{"formula": "amorphous In-Ga-Zn oxide (In:Ga:Zn = 2:1:2)", "case": "Zn atom (neighbours O at 1.86, 1.90 and 1.97 Å; nearest metal Ga at 2.83 Å; 2.01 Å from the defect) at an O vacancy (charge +1; the missing O was bonded to 1 In, 1 Ga and 1 Zn; nearest metals Ga at 1.7 Å, Zn at 2.0 Å, In at 2.1 Å, In at 3.3 Å and Zn at 3.4 Å)", "xc": "DFT (r2SCAN)", "remark": "a learned potential made the glass; the structure isn't a minimum in HSE06; this form is never the stable one in HSE06", "s-orbital spin population in the atom's PAW sphere [electrons]": 0.004, "p spin population ρp inside the atom's PAW sphere [electrons]": 0.026, "local d spin magnetization in the PAW sphere [electrons]": 0.024}
{"formula": "bare, unpassivated (-111) surface of the monoclinic polymorph of HfO2", "case": "C atom (bonded to 3 H and Ga; C-Ga 1.96 Å) of intact adsorbed GaMe3, at a coverage of 0.76/nm²", "xc": "HSE06 ΔSCF on r2SCAN+rVV10 geometries", "remark": "not checked against measurements", "C 1s binding energy shift with respect to C bound to 3 H and one Ga in gaseous trimethylgallium [eV]": -1.23}
{"formula": "cyclopentadiene dehydrogenation (CpH* → (Cp)* + H*) on Mo(110)", "xc": "rev-vdW-DF2", "remark": "this method missed its lab check", "forward barrier Ea,fwd, referenced to the adsorbed reactant [eV]": 0.25, "ETS relative to the gas-phase reactant [eV]": -2.27}
{"formula": "amorphous mixed oxide of indium, gallium and zinc in the atomic proportions 10:1:1", "case": "O atom (bonded to 2 In and 1 Zn; 3.04 Å from the defect) at interstitial H (charge -1; as H on metal; nearest metals In at 1.7 Å, In at 2.2 Å, Zn at 2.3 Å, Zn at 3.4 Å and In at 3.5 Å)", "xc": "DFT (r2SCAN)", "remark": "such values missed their lab check; a learned potential made the glass; usually not the lowest form at this charge; includes a lasting rearrangement of the glass", "¹⁷O quadrupolar coupling constant C_Q [MHz]": 4.77, "EFG asymmetry parameter η": 0.58}
{"formula": "SiCl2SiCl3 on (110)-oriented tetragonal MoSi2 with a mixed Mo/Si terminating layer", "xc": "optB88-vdW//rev-vdW-DF2", "remark": "the same calculation in rev-vdW-DF2 missed its lab check", "formation energy relative to HCl(g), SiH4(g) and H2(g) [eV]": -6.44}
{"formula": "melt-quenched amorphous InGaZnO4 (quench rate 270 K/ps)", "case": "O atom (neighbours Ga at 1.87 Å (which has 4 O), Ga at 2.09 Å (5 O), Zn at 2.15 Å (4 O), Zn at 2.29 Å (5 O), In at 2.32 Å (6 O)), quenched structure 4 without defects, reorganized into a lower-energy form, spectrum broadened by 1 eV, energy scale aligned using the measured ZnO peak", "xc": "r2SCAN with a full core hole", "remark": "such values missed their lab check; a learned potential made the glass", "onset energy of the oxygen K-edge NEXAFS spectrum at the 0.25 Mb level [eV]": 532.44, "absorption-weighted mean photon energy ⟨E⟩ at the O K edge from 528 to 548 eV [eV]": 538.49, "location of the 1st of 2 maxima in the O K-edge absorption cross-section [eV]": 534.5, "hν at the 2nd of 2 O K-edge absorption maxima [eV]": 538.3}
{"formula": "Zn13Rh", "sg": "C2/m", "case": "r2SCAN-relaxed structure, c < b < a", "xc": "PBEsol + Boltzmann transport with a constant relaxation time", "remark": "the same calculation in r2SCAN missed its lab check on Hall coefficients for a constant mean free path; a component's sign depends on the scattering that is assumed", "ordinary Hall effect (OHE) coefficient averaged over orientations at 295 K (weak field, negative for electrons) [×10⁻¹⁰ m³/C]": 1.63}
{"formula": "tantalum phosphide", "sg": "I4_1md", "xc": "PBEsol + non-self-consistent spin-orbit coupling on rescaled r2SCAN geometries", "remark": "not checked against measurements", "bulk ballistic conductance per unit area along [010] at 300 K [×10¹⁵ S/m²]": 0.0357}
{"formula": "monolayer NbOBr2 in the NbOI2 structure", "case": "at +4% strain along the metal-oxygen chain axis with the other axis held, relaxed from a polar start", "xc": "PBEsol with spin-orbit coupling", "remark": "not checked against measurements", "calculated E_gap [eV]": 1.12}
{"formula": "diamond cubic silicon", "case": "Cr_i-B_Si complex, charge 0, spin 5/2, about C3v symmetry, nucleus: Si with 4 Si at 2.36 to 2.41 Å and 1 Cr at 2.79 Å, 2.79 Å from the atom with the most spin, mean of 3 alike", "xc": "PBEsol on HSE06 geometries", "remark": "the isotropic part lacks core polarization", "A_iso(²⁹Si) [MHz]": 0.29, "²⁹Si anisotropic hyperfine parameter b (with A∥ = a + 2b) [MHz]": -1.48}
{"formula": "hexagonal Pd2Ge", "case": "r2SCAN-relaxed structure", "xc": "DFT (PBEsol)", "ρ₀λ product along a (constant mean free path approximation) [×10⁻¹⁶ Ω m²]": 20.6, "(ρ₀λ)_c, constant mean free path [×10⁻¹⁶ Ω m²]": 13.3, "resistivity-mean free path product ρλ in the constant-λ approximation (from the orientationally averaged conductivity) [×10⁻¹⁶ Ω m²]": 17.4}
{"formula": "c-CeO2(111) (fluorite, Fm-3m, free-standing slab, 4 cation layers)", "case": "without adsorbed species", "xc": "r2SCAN+rVV10", "remark": "not checked against measurements", "avg. bond length of surface O (CN = 3) [angstrom]": 2.34, "average q_Bader of surface O bound to 3 cations [e]": -1.19, "avg. bond length of surface O (CN = 4) [angstrom]": 2.34, "average q_Bader of surface O bound to 4 cations [e]": -1.18}
{"formula": "Ru on Ti's site in amorphous TiSi", "case": "mean over sites", "xc": "RPBE on r2SCAN geometries", "remark": "not checked against measurements; a learned potential made the glass", "substitution energy with bulk Ru and bulk Ti as reference states [eV]": 0.24}
{"formula": "sinoite (disilicon dinitride oxide)", "case": "Ta_i defect", "xc": "r2SCAN with HSE06 band edges", "remark": "a lower state may be missing; spin-orbit coupling matters here, and is left out; less sure for a partly filled d or f shell; an unsure finite-size correction; the host's gap may be too narrow", "(+3/+2) thermodynamic transition level above the valence band edge [eV]": 2.06, "(+3/+2) thermodynamic transition level below the conduction band edge [eV]": 4.56, "(+2/0) thermodynamic transition level above the valence band edge [eV]": 3.51, "(+2/0) thermodynamic transition level below the conduction band edge [eV]": 3.11, "(-2/-3) thermodynamic transition level above the valence band edge [eV]": 5.89, "(-2/-3) thermodynamic transition level below the conduction band edge [eV]": 0.72}
{"formula": "α-Al2O3", "sg": "R-3c", "case": "C on Al's site next to a vacancy of Al, charge -3, C3 symmetry, local vibrational mode: the highest of 2, 2-fold degenerate", "xc": "DFT (r2SCAN)", "fractional contribution of the defect's carbon atom to the kinetic energy of the mode": 0.71, "KE(O)/KE(mode) for O at 1.39 Å from defect C (maximum over 3 such atoms)": 0.08, "mode kinetic energy fraction on O at 1.39 Å from the defect C atom (2nd highest value among 3 such neighbors)": 0.08, "proportion of the vibrational mode's kinetic energy carried by an O neighbour 1.39 Å away from the C of the defect (3rd greatest share of 3 such neighbours)": 0.08}
{"formula": "interstitial O in the subsurface of Al/Ni-terminated NiAl(110)", "case": "O in its lowest-energy position at 2.15–4.3 Å depth, 1.4 atoms nm⁻²", "xc": "rev-vdW-DF2", "Δr_max (host atoms) [angstrom]": 0.50, "energy cost of distorting the host lattice [eV]": 1.16}
{"formula": "Be-substituted wurtzite Al0.75Sc0.25N, 18.8% on cation sites, with 6.25% of N sites vacant to compensate", "case": "relaxed lattice parameters and positions (zero stress), one Al27Sc12Be9N45 SQS, no configurational averaging", "xc": "r2SCAN+rVV10", "ECN of Al": 3.8, "mean bond length at Al sites [angstrom]": 1.890, "ECN of Be": 2.9, "mean bond length at Be sites [angstrom]": 1.691, "ECN of Sc": 4.1, "mean bond length at Sc sites [angstrom]": 2.091}
{"formula": "amorphous SiC:H with a hydrogen content of 42 at.% (simulation cell Si40C44H60)", "case": "reaction Si-Si + HCl → Si-Cl + H-Si of one molecule with one Si-Si bond, for cleavage of one 2.4 Å bond chosen for its low TS energy, with attack on Si bound to 3 C and 1 Si, the leaving-group Si joined to 3 C and 1 Si at 96°, 101° and 118° to the cleaved bond", "xc": "r2SCAN on r2SCAN+rVV10 geometries", "remark": "barely checked against measurements; the glass is a bond-switching model; probably about 0.2 eV too low, to judge by coupled cluster on molecules", "energy of the activated complex relative to the free gas and the bare glass [eV]": 0.56, "energy barrier relative to the most stable pre-reaction complex at the bond [eV]": 0.59}
{"formula": "O vacancy in a stack of monoclinic HfO2(010) sandwiched between Mo(110) electrodes, with an excess of 5.6 O per nm²", "case": "in the m-HfO2 dielectric, 4.3 Å from the terminating plane of the electrode at interface 2, first shell of 4 Hf, density per area 9.4×10¹³ cm⁻²", "xc": "hybrid DFT (HSE06)", "remark": "one site in one model; only metastable here; only its sign was checked against measurements", "electron Schottky barrier shift (positive if the effective work function rises) [eV]": -0.03}
{"formula": "ZrO2, tetragonal, S.G. P42/nmc, cation sites 12.5% Al and 6.25% W", "case": "relaxed lattice parameters and positions (zero stress), one Zr26Al4W2O64 SQS, no configurational averaging", "xc": "DFT (PBEsol)", "remark": "not checked against measurements; the tetragonal cell is distorted, and is tetragonal only on average", "average high-frequency dielectric constant ε∞": 5.38}
{"formula": "Li adsorbed on free-standing single-layer InSe", "xc": "dielectric-dependent range-separated hybrid r2SCAN", "remark": "a shallow level, mostly set by the cell's size; depends on the cell's size; such values missed their lab check", "(+1/0) thermodynamic transition level above the valence band edge [eV]": 2.44, "(+1/0) thermodynamic transition level below the conduction band edge [eV]": 0.73, "charge-state transition energy E(+1/0) on the absolute vacuum scale [eV]": -4.50}
{"formula": "gas-phase reaction YCp3(NH3) → YCp3 + NH3", "xc": "ωB97M(2)//PBE0-D3(BJ)", "remark": "not checked against measurements", "bond dissociation enthalpy at 298 K [kJ/mol]": 77.1}
{"formula": "loss of C2H4 from Ru(C2H4)(CO) to give Ru(CO) in the gas phase", "xc": "CCSD(T)//ωB97X-D3(BJ)", "remark": "not checked against measurements; some of this molecule's thresholds have a large triples correction; a ground state's spin is unsure", "bond strength (BDE, 0 K) [eV]": 1.64}
{"formula": "O vacancy with added H near the interface of orthorhombic Hf0.5Zr0.5O2(100) on amorphous SiO2", "case": "in o-Hf0.5Zr0.5O2, 0.7 Å away from interface 1", "xc": "hybrid DFT (HSE06)", "remark": "one site in one model; a metastable level; the passivant doesn't stay bonded at the defect; its depth differs with its charge; this method missed its lab check", "defect charge transition energy (+2/+1) above the valence band edge of orthorhombic Hf0.5Zr0.5O2 [eV]": 1.93}
{"formula": "CH2OH* dissociation into CH2* and OH* on the Si/Ti-terminated Ti5Si3(0001) surface", "xc": "r2SCAN+rVV10//rev-vdW-DF2", "remark": "the same calculation in rev-vdW-DF2 missed its lab check; run without spin, with rev-vdW-DF2's change with spin added; the program warned about an electronic state", "forward barrier Ea,fwd, referenced to the adsorbed reactant [eV]": 0.17}
{"formula": "gas-phase dissociation RhCp(thf) → Rh(thf) + Cp", "case": "thf: tetrahydrofuran", "xc": "r2SCAN-D4//ωB97X-D3(BJ)", "remark": "not checked against measurements; a ground state's spin is unsure", "bond strength (BDE, 0 K) [eV]": 3.62}
{"formula": "Ga DB backed by three N atoms near the GaN(0001)/Al2SiO5 interface", "case": "0.9 Å into the GaN from interface 1, the Ga face, (0001), of GaN against Al2SiO5, total charge +1, reaction: Ga-H + H on an anion → bare Ga + H2", "xc": "HISS", "remark": "one path at one site in one model; not checked against measurements", "barrier height for the reverse reaction [eV]": 0.22}
{"formula": "near-interfacial In DB backed by one O and two P in the Al2O3/InP(001) heterostructure (In-terminated substrate)", "case": "0.3 Å into the InP from interface 2, the lower cation-terminated (001) face of InP against Al2O3, Fermi level at the VBM of InP, against H2 molecules", "xc": "hybrid DFT (HSE06)", "remark": "one site in one model; the defect moves or rebonds away from this site; not checked against measurements", "defect formation energy from the H-passivated site, charge state +1 [eV]": -1.25}
{"formula": "CuHf5Sb3", "sg": "P6_3/mcm", "case": "r2SCAN-relaxed structure", "xc": "DFT (r2SCAN)", "ρ₀λ product along a (constant mean free path approximation) [×10⁻¹⁶ Ω m²]": 35.5, "(ρ₀λ)_c, constant mean free path [×10⁻¹⁶ Ω m²]": 12.8, "resistivity-mean free path product ρλ in the constant-λ approximation (from the orientationally averaged conductivity) [×10⁻¹⁶ Ω m²]": 22.3}
{"formula": "gas-phase dissociation TeEtCl⁻ → TeCl⁻ + C2H5", "xc": "ωB97M-V//ωB97X-D3(BJ)", "remark": "not checked against measurements", "D(0 K) [eV]": 1.35}
{"formula": "Cl on O's site in a stack of monoclinic ZrO2(010) between TiN(001) electrodes", "case": "2.3 Å from the electrode's outer plane at interface 1, at a site bonded to 1 Ti + 2 Zr, 9.2×10¹³ per cm²", "xc": "DFT (PBEsol)", "remark": "one site in one model; includes another atom's leaving its site; not checked against measurements", "formation energy with EF at the electrode Fermi level, relative to Cl2 and O2 molecules [eV]": 3.93}
{"formula": "anatase TiO2 with 4 interstitial H and 1 Ti vacancy in 8 formula units", "case": "lowest arrangement found, stress-free, space group P1, the ideal anatase cell's axes a ≤ b", "xc": "DFT (PBEsol)", "remark": "the same calculation in PBEsol on the r2SCAN+rVV10 structure missed its lab check", "aa component of the electronic dielectric tensor": 6.32, "ε∞ (E ∥ b)": 5.94, "high-frequency relative permittivity parallel to the c axis": 5.27}